Calculated properties

Within r2SCAN+rVV10, a (110)-oriented Cs2SiSe2S surface in #12 is found to have a surface energy per unit area of 0.26 J/m2. Within r2SCAN, a (111)-oriented V3Zn surface in #223 is found to have a surface energy per unit area of 2.36 J/m2. a (10-14)-oriented Sb3Se2 surface in #166 was studied in r2SCAN+rVV10, where its surface energy per unit area equals 0.28 J/m2. Within r2SCAN+rVV10, a (10-11)-oriented YAl3Cl12 surface in #151 is found to have a surface energy per unit area of 0.15 J/m2. a (110)-oriented Ag2HgSiTeSe3 surface in #8 was studied in r2SCAN+rVV10, where its surface energy per unit area equals 0.37 J/m2. Within r2SCAN+rVV10, the (112) surface of Pt4Si in P4/nmm is found to have a surface energy per unit area of 2.06 J/m2. Within r2SCAN+rVV10, a (120)-oriented Mg4CdTe5 surface in #82 is found to have a surface energy per unit area of 0.45 J/m2. a (110)-oriented LiInGe2O6 surface in #15 was studied in r2SCAN, where its surface energy per unit area equals 0.89 J/m2. a (20-21)-oriented TiMnSn4 surface in #180 was studied in r2SCAN, where its surface energy per unit area equals 0.83 J/m2. The (107) surface of TlBaAg2Te4 in I4mm was studied in r2SCAN+rVV10, where its surface energy per unit area equals 0.46 J/m2. a (312)-oriented Ca5Au2 surface in #15 was studied in r2SCAN+rVV10, where its surface energy per unit area equals 0.72 J/m2. The (111) surface of L12 ZrAl3 in Pm-3m was studied in r2SCAN, where its surface energy per unit area equals 1.09 J/m2. Within r2SCAN, a (0001)-oriented Fe3GaAl surface in #166 is found to have a surface energy per unit area of 1.57 J/m2. Within r2SCAN, a (10-12)-oriented SrCd2P2 surface in #164 is found to have a surface energy per unit area of 0.68 J/m2. Within PBEsol, a (210)-oriented antiperovskite Er3TlC surface is found to have a surface energy per unit area of 1.64 J/m2. a (211)-oriented LiBi surface in #123 was studied in r2SCAN+rVV10, where its surface energy per unit area equals 0.55 J/m2.